Computed values

formula & symmetry & system & theory & remark & result & observed \\
\hline
CsSrCl$_3$ & P1 & sheared by +0.75% between the [100] and [010] axes & DFT (PBE) & - & mean distance to the nearest neighbour 3.072 Å; shortest distance from Cl to its first shell of neighbours 2.854 Å; longest distance from Cl to its first shell of neighbours 2.860 Å & - \\
TlI & - & two-dimensional (2D) nanosheet & DFT-LDA & - & calculated band gap 2.44 eV & - \\
LaCuAl3 & I4mm & - & DFT (PBE) & - & volume 19.8 Å³/atom & - \\
InBN$_2$ & P3m1 & - & LAK & - & hole mass (harmonic mean over directions) 0.469 m_e & - \\
wurtzite GaP & P63mc & +3% biaxial strain in the (0001) plane, other dimensions held & DFT (PBE) & doubtful & static permittivity 13.5 & unstrained GaP (zincblende, F-43m): static permittivity 11.1 (298 K) \\
InAlO$_3$ & P6$_3$/mmc & -1% (0001) biaxial strain & DFT (PBEsol) & - & calculated band gap 2.38 eV & - \\
IrCoNiSi$_6$ & P3m1 & - & SevenNet-0 (machine-learned potential) & - & volume 14.0 Å³/atom & - \\
Hf$_3$ZrO$_8$ & Pmm2 & in the unit cell of Hf$_3$GeO$_8$ & DFT (PBEsol) & - & calculated band gap 4.38 eV & - \\
Ti2WNbO8 & Immm & +1.5% strain applied along the [100] axis & DFT (PBEsol) & - & volume 10.9 Å³/atom & - \\
γ-Li$_3$AsO$_4$ & - & - & mBJ & doubtful & hole mass (harmonic mean over directions) 4.828 m_e & - \\
WMoS2Te2 & Pm & -1.6% uniaxial strain along [010] & PBE+D3(BJ) & - & density of states within about 0.4 eV of the Fermi level 0.328 states/eV per atom; energy relative to the unstrained cell 2.340 meV/atom; uniaxial stress, positive in tension -1.875 GPa & - \\
In$_2$BP$_2$As & Imm2 & - & PBEsol+D3 & - & energy of formation -0.10 eV/atom & - \\
Ga$_6$AlP$_2$As$_5$ & Cm & +1% uniaxial strain parallel to [100] & HSE06@PBE & doubtful: the k-mesh, or the interpolation on it, may be too coarse & calculated smallest direct gap 1.425 eV & - \\
InAlP$_2$ & P-4m2 & - & GLLB-SC & - & calculated smallest direct gap 2.797 eV & Al0.5In0.5P (alloy, F-43m): smallest direct gap 2.61 eV (film, 6e+17 carriers per cm³, p-type cladding layer in laser structure, photoreflectance) \\
Ba$_2$H$_3$NSe$_6$ & P-62m & - & DFT (r2SCAN) & - & lowest optical phonon at the zone centre (negative if imaginary) -43.60 cm⁻¹ & - \\
La2ScAlO6 & P4/mmm & at 8 GPa & B3LYP & - & calculated band gap 4.87 eV & - \\